First-principles data

Within HSE06, a C-for-O substitution (CO) in monoclinic ZrO2 (P21/c, #14) (on the O site with 4 Zr neighbours at a mean 2.21 Å, net spin 1 μB at charge -1 and 0 μB at charge -2) (remark: one charge is never the lowest (negative U); the host also self-traps holes; such barriers missed their lab check, and real ones can be far lower) is found to have a non-radiative hole-capture barrier by Marcus theory, starting from charge state -2 of 0.92 eV.
A Tc-for-Ti substitution (TcTi) in rutile (TiO2) (net spin 1 μB at charge +2 and 2 μB at charge +1) was studied in r²SCAN (remark: depends on the cell's size; the host also self-traps holes; such barriers missed their lab check, and real ones can be far lower), where its non-radiative hole-capture barrier by Marcus theory, starting from charge state +1 equals 0.01 eV.